First-principles data

| Crystal | Space group | Case | Functional | Calculated energy gap [eV] |
|---|---|---|---|---|
| XeC2O4F2 | C2/m | at 3 GPa | r2SCAN+D3(BJ) | 3.8 |